Computed values

## α-cristobalite SiO2(101) with 4.9 Si-CH3 per nm², band of the Si-C stretch of CH3 bonded to Si (mixed with the motion of the slab's own bonds; 8 modes per cell), cell area 1.6 nm²
r2SCAN+rVV10 results
remark: such values missed their lab check in r2SCAN+rVV10; less sure, as it couples to atoms that were held
harmonic wavenumber of the band's lowest mode: 763 cm-1
harmonic wavenumber of the band's highest mode: 787 cm-1
harmonic wavenumber (as seen by a field normal to the surface): 786 cm-1
harmonic wavenumber (as seen by a field parallel to the surface): 765 cm-1

## germanium, S substitutional complexed with interstitial O, at the measured lattice, charge +2, atom: Ge with 1 O at 1.76 Å, 2 Ge at 2.44 Å and 1 S at 2.45 Å, 1.8 Å from the defect
DFT-r2SCAN results
Bader charge of Ge (ground state): 0.82 e
change in the Bader charge of Ge (from the perfect crystal): 0.82 e